DFT results

## hydroxylated monoclinic HfO2(-111), with 2.3 terminal OH, 2.3 bridging OH and 2.3 H2O per nm², O atom (bonded to C; accepting 2 H bonds from O) of intact adsorbed hexafluoroacetylacetone (enol), coverage 0.76 per nm²
r²SCAN on r²SCAN+rVV10 geometries results
remark: at best metastable, as a reacted form is lower; a bond of the surface opens
ground-state QTAIM charge of O: -1.21 e
Bader charge of O with the core hole (hole charge included): -0.71 e
screening electrons gained by the adsorbate with the core hole (Bader count, which overstates charge transfer): 0.22

## beta-Ga2O3 (space group C2/m, No. 12), pair made of carbon on the oxygen site and beryllium on the gallium site, charge state +3, Ga site with 6 O neighbours at 1.94–2.07 Å and O site with 4 Ga neighbours at 1.87–2.07 Å
r2SCAN meta-GGA results
2-atom average of the O net atomic charge (Bader) at 1.9 Å from the defect center: -1.26 e
2-atom average of the O net atomic charge (Bader) at 2.0 Å from the defect center: -1.41 e
O Bader charge (one atom, 2.4 Å from the defect center): -1.41 e
q_Bader(Ga) for one atom 2.9 Å from the defect center (lower of 2 distinct values at this distance): 1.74 e
mean Bader charge on the 2 Ga atoms in the higher-valued of 2 groups at 2.9 Å from the defect centre: 1.95 e
O Bader charge (one atom, 3.1 Å from the defect center): -1.28 e

## hydroxylated α-Al2O3(0001), with 15.3 bridging OH per nm², O atom (in a molecule with no bond to the surface; bonded to C and Hf; accepting an H bond from O) of intact adsorbed Hf(MeCp)2Me(OMe), coverage 0.73 per nm²
r²SCAN on r²SCAN+rVV10 geometries results
ground-state QTAIM charge of O: -1.20 e
Bader charge of O with the core hole (hole charge included): -0.70 e
screening electrons gained by the adsorbate with the core hole (Bader count, which overstates charge transfer): 0.07

## hydroxylated wurtzite ZnO(0001), with 5.6 bridging OH per nm², surface O atom (bonded to H and Zn, and to In of the adsorbate; 0.6 Å above the adsorbate-free surface's top heavy atom) beside the adsorbed product of the step O-H* + InCp → O-In* + CpH, coverage 0.92 per nm²
r²SCAN on r²SCAN+rVV10 geometries results
remark: the slab has an unscreened polarization field; the product may have lower forms
ground-state QTAIM charge of O: -1.28 e
Bader charge of O with the core hole (hole charge included): -0.84 e

## hydroxylated α-cristobalite SiO2(101) (single silanols, 4.9 OH/nm²), surface O atom (bonded to Si, and to Zn of the adsorbate; 0.4 Å below the adsorbate-free surface's top heavy atom) beside the adsorbed product of the step O-ZnCl* + Sb(SiMe3)3 → O-Zn(Sb(SiMe3)2)* + SiMe3Cl (earlier: ZnCl2 binds at O-H and loses Cl as HCl), areal coverage of 0.61 per square nanometer
r²SCAN on r²SCAN+rVV10 geometries results
remark: the product may have lower forms
ground-state QTAIM charge of O: -1.48 e

## ordered Hf0.5Zr0.5O2 (space group Pc, No. 7), pair made of strontium on the hafnium site and aluminum on the hafnium site, defect with net charge -3 in the polar orthorhombic polymorph, (001) planes occupied alternately by hafnium and zirconium
r2SCAN meta-GGA results
net Bader charge of one oxygen atom located 2.9 Å from the center of the defect, for the higher-valued of 2 kinds of site there: -1.33 e
O Bader charge (one atom, 3.4 Å from the defect center): -1.31 e
q_Bader(O) for one atom 3.6 Å from the defect center (lower of 2 distinct values at this distance): -1.44 e
net Bader charge of one oxygen atom located 3.6 Å from the center of the defect, for the higher-valued of 2 kinds of site there: -1.29 e
O Bader charge (one atom, 3.8 Å from the defect center): -1.32 e
O Bader charge (one atom, 4.0 Å from the defect center): -1.33 e

## hydroxylated monoclinic ZrO2(-111), with 4.5 bridging OH per nm², surface O atom (bonded to Zr, and to Zr of the adsorbate; accepting an H bond from O; 0.5 Å above the adsorbate-free surface's top heavy atom) beside the adsorbed product of the step O-H* + O-Zr(C5H5)(NMe2)2* → (O)2Zr(C5H5)(NMe2)* + HNMe2 (earlier: ZrCp(NMe2)3 binds at O-H and loses NMe2 as HNMe2), coverage 0.75 per nm²
r²SCAN on r²SCAN+rVV10 geometries results
remark: the product may have lower forms
ground-state QTAIM charge of O: -1.25 e
Bader charge of O with the core hole (hole charge included): -0.77 e

## unfunctionalized (0001) face of hexagonal La2O3, surface O atom (bonded to 4 La; 1.1 Å below the adsorbate-free surface's top heavy atom) beside reacted EtSH (split into C2H5S (on La) and H (on O)), areal coverage of 0.83 per square nanometer
r²SCAN on r²SCAN+rVV10 geometries results
remark: other products may be lower
ground-state QTAIM charge of O: -1.33 e